Calculations on an In atom (bonded to 5 O at 2.09 to 2.19 Å) in amorphous InGaZnO4 of low density (4.75 g/cm³) (defect-free, quenched sample 4) with HSE06 on r2SCAN geometries (remark: such values missed their lab check, which had only other elements; a learned potential made the glass; the sign means little, as η is near 1) yield a C_Q (e²qQ/h) of ¹¹⁵In of 241 MHz.